Crystal; Symmetry; Case; Theory; Result
Sr2RuGa; R3m; +1.5% biaxial strain in the (0001) plane, other dimensions held; PET-MAD-S 1.6 (machine-learned potential); lowest optical phonon at the zone centre (negative if imaginary) 77.14 cm⁻¹
AsP3; R3; -; HSE06; calculated band gap 1.79 eV
ordered Cs2NaP0.5As0.5; P-6m2; -; r²SCAN; volume 39.9 Å³ per atom
AuSrZn; Imma; fixed SrRhZn cell; HISS+SOC; density of states within about 0.2 eV of the Fermi level 0.452 states/eV per atom
GeHfO8Si2; Cmm2; at p = 1.5 GPa; DD-r²SCANH; calculated band gap 5.98 eV
ordered Mg0.8Zn0.2S0.6Se0.4; R3m; -1% equibiaxial strain in (0001); PBEsol; static permittivity 7.4
L-FMg2N; -; -1% equibiaxial strain in (110); PET-OMat-S (machine-learned potential); "mean lattice thermal conductivity at 300 K 13.15 W/(m K); lattice thermal conductivity across the c axis at 300 K 14.93 W/(m K); lattice thermal conductivity along the c axis at 300 K 9.606 W/(m K); mean lattice thermal conductivity at 300 K with a single isotope of each element 13.40 W/(m K)"
AgO4ScSr2; P4/mmm; -; r²SCAN; mean electron mass 1.09 electron masses
BrLa3O4; P4/mmm; -; MACE-MPA-0 (machine-learned potential); volume 20.3 Å³ per atom
BeCdSSe; Pmn21; -; SevenNet-0 (machine-learned potential); volume 21.4 Å³ per atom
ScAlN2; Pmmn; -1.5% uniaxial strain along [100]; TASK; calculated smallest direct gap 1.664 eV
Mo2P3V; R32; -; LAK; density of states within about 0.4 eV of the Fermi level 0.499 states/eV per atom